First-principles data

DFT-r2SCAN predicts that Y4RhIr3 (#123) (remark: metallic, and in good metals electrons carry most of the heat) has a B/G of 2.97, a speed of longitudinal sound waves of 4.22 km s⁻¹, a transverse speed of sound of 2.03 km s⁻¹, a mean sound speed of 2.29 km s⁻¹, a Debye temperature θD of 251 K and a minimum lattice contribution to the thermal conductivity of 0.63 W/m-K.

DFT-r2SCAN predicts that ThMgIr2H6 (#166) has an iridium electric field gradient (Vzz) of -4.56 ×10²¹ V/m², an Ir quadrupolar asymmetry parameter ηQ of 0.00, an unsigned quadrupole coupling constant (QCC) of Ir of 90.0 MHz and a maximum iridium nuclear quadrupole resonance (NQR) frequency of 45.0 MHz.

DFT-r2SCAN predicts that MgZrO3 (R3c) has a per-axis rms displacement of Mg atoms from equilibrium at 298 K of 0.073 Å, a per-axis rms displacement of Zr atoms from equilibrium at 298 K of 0.059 Å and a per-axis rms displacement of O atoms from equilibrium at 298 K of 0.073 Å.

r2SCAN + SOC predicts that ScCoRhSn (#216) has an orbital magnetic moment of rhodium with spins along c of 0.017 Bohr magnetons.

HSE06 + SOC predicts that BaMg2Pb2 (#129) has an undoped Seebeck coefficient at 300 K of -18 μV/K.

r2SCAN + SOC gives Fe14IrGa (#65) a magnetocrystalline anisotropy coefficient of 0.51 MJ/m³, a magnetocrystalline energy of 0.044 meV per magnetic atom, a μ₀H_a of 0.56 T, a magnetic hardness parameter κ of 0.35 and a theoretical (BH)_max of 777 kJ/m³.

r2SCAN with HSE06 band edges gives Ti on the Nb site in CuNb3O8 (#14) (4e site at (0.49, 0.24, 0.33), most favorable growth conditions for the defect) (remark: further charges may be stable) an E_form (EF at midgap) of -0.41 eV.

r2SCAN+rVV10 gives rhombohedral germanium(II) telluride a 298 K rms displacement ⟨u_c²⟩^(1/2) of germanium atoms of 0.112 Å, a Ge RMS displacement ⊥ c at 298 K of 0.118 Å, a 298 K rms displacement ⟨u_c²⟩^(1/2) of tellurium atoms of 0.108 Å and a Te RMS displacement ⊥ c at 298 K of 0.101 Å.

DFT-r2SCAN predicts that Ba5Si2Sb (I4/mcm) has an atomic volume of 39.0 Å³/atom.

DFT-r2SCAN gives ScMn4P2 (P42/mnm) a ΘCW of -1540 K.

r2SCAN with HSE06 band edges predicts that antisite Sr on the Mg sublattice in Sr2MgMoO6 (strontium magnesium molybdenum oxide) (#87) (at the defect's most favorable μ limit) has an E_form (EF at midgap) of 2.12 eV.

r2SCAN + SOC predicts that Nb2Fe3Zn (#194) has an orbital magnetic moment of iron with spins along c of 0.049 Bohr magnetons and a Fe orbital moment for magnetization along the a axis of 0.048 Bohr magnetons.